Crystal, Space group, Case, Theory, Result, measured
Fr2KYCl6, Fm-3m, -, hybrid DFT (HSE06), average volume per atom 36 A^3/atom, -
BaFe2O4, I-4, -, r2SCAN+U, crystal density 4.30 g cm⁻³; energy relative to the most stable decomposition products 57 meV per atom, "BaFe2O4 (hexagonal, P63/mmc): density 4.78 g/cm³ (298 K, X-ray)"
La2H3Se, P-3m1, compare: mixture, DFT (LDA), DFT-LDA atomic volume 15.68 A^3/atom; LDA-calculated formation enthalpy ΔH_f at 0 K -1.158 eV atom⁻¹, -
RbInO2, R-3m, -, hybrid DFT (HSE06), calculated minimum vertical gap between the valence and conduction bands 3.82 eV; crystal density 6.23 g cm⁻³; energy relative to the most stable decomposition products -27 meV per atom, -